First-principles data

pyrochlore-type Sc2Si2O7, [001]–[110] shear strain: +4.5% by DFT (PBEsol) → electron effective mass m* 2.48 mₑ
ordered Hf0.5Ti0.5Br3 (P-31m), (11-20) in-plane biaxial strain of +4.5% by rev-vdW-DF2 (remark: doubtful) → strain energy E_s 14.45 meV per atom, mean in-plane stress σ_∥ (positive = tensile) 1.715 GPa
PtRbCsCl4Br2 (I-4m2) by DFT (PBEsol) → formation energy per atom -1.29 eV/atom
Al9NiRu2Ta4 (P4mm), (001) in-plane biaxial strain of -3% by r²SCAN+SOC → volume per atom 14.8 A^3/atom
C2Cl4N3P (Cmcm), at 0.5 GPa by DFT-LDA → computed band gap 3.36 eV
Mo2W5 (R-3m) by PET-MAD-S 1.6 (machine-learned potential) → volume per atom 15.9 A^3/atom
AlLuH6 (R-3m), P = 2 GPa by DD-r²SCANH → computed band gap 3.32 eV
Sn3La6S2 (I4/mmm) by r2SCAN meta-GGA → mass density 5.453 g cm⁻³, mean nearest-neighbour distance 2.904 Å, lattice parameter along the a axis 5.352 Å, c 26.66 Å, average distance from the S site to its 5 nearest neighbors 2.757 Å
AsTe (Fm-3m) by DFT-LDA → volume per atom 24.7 A^3/atom
AlGaSTeSe (P1) by r2SCAN meta-GGA → total energy with respect to the P1 configuration with 71% unlike-atom pairs 8.583 meV per atom
Rb2Au2SeS5 (C2) by DFT-LDA (remark: doubtful: it includes the strain energy of another functional's geometry) → formation energy per atom -0.46 eV/atom
Cu4Ge2SeSTe4 (Cm) by r2SCAN meta-GGA → volume per atom 24.4 A^3/atom
C6N4 (P-43m) by HSE06+D3(BJ) → computed band gap 5.43 eV
Cd2MgCaBa2N2As2 (Cm) by HSE06 hybrid DFT → N-site bond distance averaged over the first neighbor shell 2.321 Å
NiLa (Cmcm), +2% biaxial (001) strain at constant perpendicular cell length by HSE06 hybrid DFT → computed band gap 0.00 eV; vs experiment: unstrained NiLa (Cmcm): band gap 0 eV (a metal, no gap)
L12 PtNi3 (Pm-3m), -1% biaxial strain in the (111) plane by PBEsol+SOC → density of states within about 0.2 eV of the Fermi energy 1.667 states/eV per atom, maximum site-projected spin moment 0.613 μ_B, largest orbital moment magnitude on any atom 0.088 μ_B
IrFe3N (Pm-3m) by HSE12 → computed band gap 0.00 eV
Cu5NiPt4 (P4/mmm), (001) in-plane biaxial strain of +2% by TM (remark: doubtful) → density of states within about 0.2 eV of the Fermi energy 1.039 states/eV per atom, spin polarisation of the electronic states near the Fermi level -23.16 %, maximum site-projected spin moment 0.294 μ_B
GaFe2AgTe4 (Aem2) by DFT (PBEsol) (remark: not the ground state) → volume per atom 27.5 A^3/atom
half-Heusler NiTiGe (F-43m), uniaxially strained by +1.6% along [111] by HSEsol → electron effective mass m* 0.63 mₑ
NbSn (I4/mmm) by SCAN → density of states within about 0.2 eV of the Fermi energy 0.602 states/eV per atom, mean Fermi velocity ⟨v_F⟩ 3.547 10⁵ m/s
TaS2 (Fmm2), started as Cmm2 by HSEsol → computed band gap 0.00 eV
W3Ta2NbAl2 (Pm) by HSE06 hybrid DFT → density of states within about 0.2 eV of the Fermi energy 0.679 states/eV per atom
Cd3SbCl3 (Pm) by HSE06 hybrid DFT → computed min. direct gap 1.243 eV, VRH shear modulus G 6.40 GPa, Hill-averaged Young's modulus 16.87 GPa, Poisson's ratio from the Hill-averaged bulk and shear moduli 0.318, longitudinal acoustic velocity (polycrystalline average) 2.534 km s⁻¹, aggregate shear-wave velocity V_S 1.309 km s⁻¹